Simulation summary

formula	space group	case	theory	remark	result
β-silicon nitride	-	complex formed by a hafnium atom occupying a silicon lattice site and a phosphorus atom occupying a silicon lattice site (Hf(Si)–P(Si)), q = -1, point group C1, approximately Cs	r2SCAN	the structure may be metastable in r2SCAN	d_min(P–N) at the defect 1.620 Å; net spin magnetic moment 0 Bohr magnetons
dried amorphous SiO2, with strained, exposed Si and 1.4 free OH per nm²	-	surface Si atom (bonded to 4 O, and to F of the adsorbate; 1.5 Å below the adsorbate-free surface's top heavy atom) beside intact adsorbed HfF4, coverage 0.69 per nm²	r²SCAN+rVV10	one small patch, and a learned potential made the glass; the surface is metastable, as it has a lower form; partly dissociated, with a bond stretched by over 18%; at best metastable, as a reacted form is lower	d_min(Si–O) 1.67 Å; largest bonded Si–O distance 1.86 Å; interatomic distance of the Si-F bond (substrate to adsorbate) 1.67 Å
orthorhombic SrIn	Fdd2, #43	relaxed using the r2SCAN functional, c the shortest axis and b the longest	r²SCAN+SOC	its Fermi surface is small, so slight doping could change this greatly	areal ballistic conductance for transport normal to the (111) plane 0.0500 ×10¹⁵ S/m²
bare Co(0001) surface	-	reaction [C5H14NSi]* + CoCp2 → C5H5* + [C5H14NSi]Co(C5H5)* (CoCp2 = bis(cyclopentadienyl)cobalt) at a full inhibitor layer of (dimethylamino)trimethylsilane (bound by SiMe3(NMe2) → SiC5H14N* + ½ H2; 2.0 per nm²), 1.47 nm² supercell	optB88-vdW//r²SCAN+rVV10	not checked against measurements; from a constrained structure, not a true saddle	TS energy relative to separated reactants 1.79 eV
orthorhombic rhodium silicide	Pnma, #62	native rhodium interstitial (Rh(i))	r2SCAN	not checked against measurements	effective energy of formation of the defect at 300 °C, stoichiometric crystal 3.31 eV
C	Fd-3m	Ru on C's site, in its lowest form at each charge	DD-r²SCAN	-	lowest principal value of the force dipole tensor at defect charge q = -1, Fermi level at the top of the valence band (positive when it dilates the crystal) 34.9 eV; median eigenvalue of Pij for q = -1 and EF = Ev (positive = lattice expansion) 34.9 eV; largest principal elastic dipole component, q = -1, Fermi level referenced to and set at the VBM (positive sign for lattice dilation) 43.3 eV
the reaction N2H4* → 2 NH2* on Ru(0001) precovered with 9.8 NH per nm²	-	1.02 nm² cell	rev-vdW-DF2	this method missed its lab check on clean surfaces' barriers; the barrier may be too high, as the path starts above the reactants' lowest state; the layer rearranges into a higher form than its reference, and a lower one may exist	coverage-induced shift of the transition-state energy from its clean-surface value, both relative to the gas phase 1.21 eV
(-111)-oriented monoclinic HfO2 after surface hydroxylation (2.3 × 10¹⁴ terminal and 2.3 × 10¹⁴ bridging OH groups/cm²)	-	N atom (bonded to H, C and N; donating an H bond to O) of intact adsorbed 1,2,4-triazole, adsorbate coverage of 0.76 per nm²	PBEsol ΔSCF on r²SCAN+rVV10 geometries	not checked against measurements	core-level N 1s binding-energy shift (relative to N bonded to H, C and N in gaseous triazole) -1.18 eV
gas-phase pre-insertion complex of NbBr5 and SiF2 leading to Nb(SiBrF2)Br4	-	in the singlet electronic state	PW6B95-D3(BJ)//ωB97X-D3(BJ)	not checked against measurements	enthalpy minus the summed enthalpies of the isolated reactants, all at 298 K -40.5 kJ mol⁻¹
amorphous Al2O3 with 7.2 OH per nm²	-	reaction O-H* + MoO2Cl2 → O-MoO2Cl* + HCl at a full inhibitor layer of methanethiol (bound by MeSH + OH* → CH3S* + H2O; 4.5 per nm²), less one molecule per cell,, 1.11 nm² cell, gas at 10 Pa	transition-state theory on r²SCAN+rVV10	not checked against measurements; an unconfirmed saddle; one patch of a glass that a learned potential made; the slab has a lower form; with estimated vibrations	base-10 logarithm of the Arrhenius A factor for reaction from the adsorbed precursor state in s⁻¹ at 400 °C 13.2; log10[k(400 °C)/s⁻¹] for the adsorbed precursor state reacting 3.0
4H-SiC (0001) surface with the remaining sites H-covered	-	reaction BH2* → BH* + H* (decomposition of an adsorbed fragment; the group's H moves to a surface Si atom that is two bonds from its site) at two neighbouring top atoms (Si-BH2 and bare Si), 0.98 nm² surface cell	transition-state theory on r²SCAN+rVV10	this method missed its lab check on barriers	log10(k/s⁻¹) at 1100 °C 10.4; log10(k/s⁻¹) at 1350 °C 10.7; log10(k/s⁻¹) at 1600 °C 10.9
H-covered Ge(110) surface, apart from the reacting sites	-	reaction Si2H5* → SiH* + SiH4(g) (elimination from an adsorbed fragment; the group's SiH3 leaves with one of its own H atoms) at two bonded surface atoms (Ge-Si2H5 and Ge-H), 1.36 nm² surface cell	ωB97M-V//r²SCAN+rVV10	not checked against measurements	activation energy barrier (Ea) 1.83 eV; barrier for the back reaction of the adsorbed products -0.04 eV; ΔE‡_overall, largest rise from any state to a subsequent one, desorption step included 2.17 eV
amorphous ternary oxide containing gallium and zinc in a mole ratio of 1 to 2	-	O atom (neighbours Ga at 1.88 Å (which has 4 O), Zn at 1.95 Å (4 O), Zn at 1.99 Å (4 O)), defect-free, melt-quenched sample 2	r2SCAN	not checked against measurements; a learned potential made the glass	O 1s BE shift (initial state only) vs. mean O BE of the defect-free film -0.53 eV
Si0.5Ge0.5(100)-(2×1) with its dimer atoms each bearing one H	-	etch step (*Ge)2(*SiH)Ge(OH) + H2O(g) + H2O(g) → (*Ge)2Ge(OH)2 + *SiH2 + H2O(g) (H2O breaking the Ge-Si dimer bond, with a second H2O as the proton's relay), 1.22 nm² surface cell	rev-vdW-DF2//r²SCAN+rVV10	r2SCAN+rVV10 missed its lab check on barriers; a higher saddle may lie on the way; a lower path may exist; one random arrangement of the alloy; the saddle covers only part of the step	ΔE‡ relative to the adsorbed state 1.35 eV; TS energy relative to separated reactants 0.53 eV; ETS − E_products(ads) 1.05 eV
a-InGaZnO (In:Ga:Zn = 5:1:6)	-	Zn atom (neighbours O at 1.95, 1.97, 1.97 and 2.06 Å; H at 1.91 Å; nearest metal Zn at 2.89 Å; 1.91 Å from the defect) at interstitial H (charge 0; as H on metal; nearest metals Zn at 1.8 Å, Zn at 1.9 Å, In at 2.1 Å, Zn at 2.1 Å and In at 3.2 Å)	LAK on r²SCAN geometries	a learned potential made the glass; the structure isn't a minimum in HSE06; this form is never the stable one in HSE06	atomic s spin population ρs in the PAW sphere -0.005 electrons; p-electron spin moment of the atom within its PAW sphere -0.006 electrons; d-orbital spin population in the atom's PAW sphere 0.036 electrons
amorphous In-Ga-Zn oxide (In:Ga:Zn = 2:1:3)	-	Zn atom (bonded to 5 O; 2.99 Å from the defect) at interstitial H (charge -1; as H on metal; nearest metals Zn at 1.6 Å, Zn at 1.9 Å, Zn at 2.1 Å, Zn at 2.3 Å and Zn at 3.0 Å)	HSE06 on r²SCAN geometries	such values missed their lab check; a learned potential made the glass; usually not the lowest form at this charge	⁶⁷Zn NQCC (C_Q) -17.6 MHz
breaking of the Si-Ge bond in a cluster model of SiGe, SiH2(GeH3)-GeH3, on reaction with HF2⁻ in the aqueous phase	-	extra explicit waters: 3, etchant: 1 M, mechanism: associative	r²SCAN-D4/SMD//B3LYP-D4	this method missed its lab check; rough, as its top isn't a saddle; ωB97M-V's barriers for Ge and SiGe are far above those from measured etch rates	ΔG‡ at 25 °C (maximum rise in G from the reactants or any prior minimum) 78.6 kJ mol⁻¹; log10 of the per-bond transition state theory rate in s⁻¹ at 25 °C in 1 M etchant -1.0
SiCl4 adsorbed on NiSi(111) exposing both Ni and Si atoms	-	-	rev-vdW-DF2	-	r_max(Cl–Si), adsorbate-internal bonds 2.04 Å
gaseous GeBrI3	-	name: bromotriiodogermane	ωB97M-V//ωB97X-D3(BJ)	-	vertical ionization energy 9.65 eV
the hcp Ti(0001) / bcc Mo(110) junction	-	the lowest in energy of 3 small samples, listed from the bottom up, matched at 14:15 surface cells, strained by up to 0.7%, close-packed rows parallel, with about 25% of the atoms exchanged at random between the two interfacial planes	PBEsol + Landauer transport	the same calculation in r2SCAN missed its lab check on sharp joins of pure metals; the mixing is imposed, and needn't be stable; may not be converged; its magnetic state is unsure	ASR (area-specific resistance) 2.10 fΩ m²; average probability that an electron coming from the lower Ti is reflected 56.6 %; electron reflection coefficient R (mean), top Mo side incidence 74.0 %; Landauer conductance per unit area 0.3111 ×10¹⁵ S/m²
gaseous WHCl3	-	name: trichlorohydridotungsten	PBE0-D3(BJ)//ωB97X-D3(BJ)	the singlet is spin-contaminated, so the true gap is probably about twice this	singlet–triplet splitting ΔEST (singlet minus triplet, no ZPE) 0.36 eV
gas-phase reaction As(OiPr)3 + NH3 → As(NH2)(OiPr)2 + iPrOH	-	-	transition-state theory on ωB97M(2)//PBE0-D3(BJ)	not checked against measurements; the barrier from the reactants' complex may be much higher	log10 of the reaction frequency per molecule (s⁻¹) in 100 Pa of co-reactant at 200 °C -10.1; log10 of the reaction frequency per molecule (s⁻¹) in 100 Pa of co-reactant at 300 °C -8.0; log10 of the reaction frequency per molecule (s⁻¹) in 100 Pa of co-reactant at 400 °C -6.5
[Ge(C2H5O2)(OH)3] species in an aqueous medium	-	tetrahedral, singlet, ligand bound by 1 alcohol O, protonated at alcohol O; ligand, in any protonation state: ethylene glycol	B3LYP-D4/C-PCM with no outer waters	-	bond length from Ge to the ligand's alcohol O 1.785 Å; smallest Ge–O bond length to a hydroxido ligand 1.775 Å; maximum Ge–OH bond distance 1.781 Å
gaseous tetrakis(diethylamido)titanium (Ti(NEt2)4)	-	C atom (bonded to 2 H, N and C; one of 8 alike), isolated molecule	r²SCAN+rVV10	-	d_min(C–H) 1.09 Å; largest bonded C–H distance 1.10 Å; d_C-N 1.45 Å; d(C–C) 1.53 Å